In3GaP3Sb (space group Amm2) by r²SCAN → energy of formation -0.3 eV/atom
TaNbRu4 (space group P-3m1) by GGA-PBEsol → volume 15 Å³/atom
Y3TaS7 (yttrium tantalum sulfide) (space group Cmcm) by MACE-MPA-0 (machine-learned potential) → shear modulus (Hill average) 26.58 GPa, Young's modulus (Hill average) 71.51 GPa, Poisson's ratio (Hill average) 0.345, longitudinal speed of sound in a polycrystal 5.059 km/s, transverse speed of sound in a polycrystal 2.459 km/s, elastic Debye temperature 288.9 K
CaIrIn2 intermetallic (space group Cmcm) by optB88-vdW → density of states within about 0.2 eV of the Fermi level 0.471 states/eV per atom
Y6CoBiSb (space group P-6), +1% biaxial strain in the (10-10) plane by optB88-vdW (remark: doubtful: the average over energy may be far from the value at the Fermi level itself, and can even change the other way) → density of states within about 0.2 eV of the Fermi level 1.297 states/eV per atom
Ti3Co3Ge2Si (space group P-62m), -3% uniaxial strain parallel to [11-20] by GGA-PBEsol → mean transverse strain 0.941 %
La2Co intermetallic (space group R-3m) by DFT-LDA → density of states within about 0.2 eV of the Fermi level 1.012 states/eV per atom, mean Fermi velocity 3.797 10⁵ m/s
Zr2S (zirconium sulfide) (space group P63/mmc), pressure: 10 GPa by r²SCAN → volume 19 Å³/atom
GeSiO3 (space group P2/c) by GGA-PBEsol → lowest optical phonon at the zone centre (negative if imaginary) 35.23 cm⁻¹, mean electronic relative permittivity 3.481, long-wavelength refractive index (mean over directions) 1.866
LiNi2Ga3O8 (lithium nickel gallium oxide) (space group Cm) by PBE+U → lattice constant a 10.14 Å, lattice constant b 5.888 Å, lattice constant c 5.875 Å, β of the conventional cell 124.2 °
tellurium tetraiodide (space group I41/amd), +0.75% uniaxial strain parallel to [001] by PBE0@PBE → calculated smallest direct gap 3.108 eV
RbCoSe2 (rubidium cobalt selenide) (space group C2/c) by HSE → net moment 0.1 μB/atom
CI3F (space group Pnma), pressure: 6 GPa by r2SCAN+rVV10 (remark: doubtful) → hole mass (harmonic mean over directions) 0.731 m_e
NbRu2RhAl2 intermetallic (space group P4mm) by PET-OMat-S (machine-learned potential) → elastic constant C44 90.62 GPa, Poisson's ratio (Hill average) 0.313, longitudinal speed of sound in a polycrystal 5.995 km/s, transverse speed of sound in a polycrystal 3.126 km/s, elastic Debye temperature 426.9 K
Cs3Ag2I (cesium silver iodide) (space group P4/mmm) by MACE-MPA-0+D3(BJ) (machine-learned potential) → shear modulus (Hill average) 7.18 GPa, Young's modulus (Hill average) 17.59 GPa, elastic constant C11 20.09 GPa, elastic constant C12 6.16 GPa, elastic constant C13 6.44 GPa, elastic constant C33 17.59 GPa
CoNiGeSi (space group Pm), +0.5% biaxial strain in the (001) plane by MACE-MPA-0 (machine-learned potential) → energy relative to the unstrained cell 0.458 meV/atom, mean in-plane stress, positive in tension 1.168 GPa
KTi2PbO6 (potassium titanium lead oxide) (space group C2/c) by DFT-LDA (remark: doubtful: it includes the strain energy of another functional's geometry) → energy of formation -2.7 eV/atom
ordered Sn0.5Ge0.5Se (space group Imma) by GGA-PBEsol → energy relative to the R-3m order 14.50 meV/atom
hexagonal diamond silicon (space group P63/mmc), (11-20) plane strained biaxially by -3.6%, remaining dimensions unchanged by HSE → calculated smallest direct gap 1.475 eV; vs experiment: unstrained Si (Fd-3m): smallest direct gap 3.3 eV (approximate direct optical transition threshold)
CaSn2Te3 (calcium tin telluride) (space group P-3m1), (0001) plane strained biaxially by +2%, remaining dimensions unchanged by GGA-PBEsol → mean electron mass 0.16 m_e
tungsten oxytetrabromide (space group I4), under biaxial strain of -2.25% in the (001) plane by GLLB-SC → hole mass (harmonic mean over directions) 0.790 m_e
SrAgTeBr (space group P4/nmm) by PBEsol+D3(BJ) → hole mass (harmonic mean over directions) 0.741 m_e
BaIrGeO6 (space group P312), -1% biaxial strain in the (0001) plane by MACE-MPA-0 (machine-learned potential) → volume 15 Å³/atom
Sc2PdZn (space group Fm-3m) by rev-vdW-DF2 → elastic constant C44 49.06 GPa, Poisson's ratio (Hill average) 0.322, longitudinal speed of sound in a polycrystal 5.018 km/s, transverse speed of sound in a polycrystal 2.571 km/s, elastic Debye temperature 326.3 K